| compound | symmetry | system | method | remark | result | lab value |
|---|---|---|---|---|---|---|
| Y4AsN3 | Pm-3m | - | HSE12 | - | hole mass (harmonic mean over directions) 0.147 m_e | - |
| Hf<sub>3</sub>In<sub>3</sub>Al<sub>2</sub> | P-62m, #189 | - | SevenNet-l3i5 (machine-learned potential) | doubtful: it relaxed to a cell whose proportions differ from the given one's by over 8% | volume 20.7 Å³ per atom | - |
| Zr<sub>3</sub>Ti<sub>3</sub>Te<sub>4</sub> | Amm2, #38 | - | rVV10 | - | formation energy -0.54 eV per atom | - |
| NaSrAt3 | P63/mmc | at 3 GPa | r²SCAN | - | lattice constant a 8.325 Å; lattice constant c 7.348 Å; density 5.577 g/cm³; mean distance to the nearest neighbour 3.409 Å; mean distance from the Sr site to its 8 nearest neighbours 3.333 Å | - |
| GdSnC | P4/nmm, #129 | - | HSE06 | doubtful: it relaxed to a cell whose proportions differ from the given one's by over 8% | calculated band gap 0.00 eV | - |
| Sr<sub>4</sub>GeTeI<sub>2</sub> | P2/m, #10 | +3% uniaxial strain parallel to [100] | PET-OMAD-S (machine-learned potential) | without LO-TO splitting | highest zone-center phonon frequency 158 cm⁻¹ | - |
| YAu<sub>2</sub> | I4/mmm, #139 | - | PET-OMAD-S (machine-learned potential) | - | elastic constant C44 43.44 GPa; Poisson's ratio (Hill average) 0.320; longitudinal speed of sound in a polycrystal 3.535 km/s; transverse speed of sound in a polycrystal 1.819 km/s; elastic Debye temperature 222.9 K | - |
| PtAl | P4/nmm, #129 | - | PBEsol | - | formation energy -0.96 eV per atom | PtAl (P213): formation enthalpy -47.95 kcal/mol (298 K) |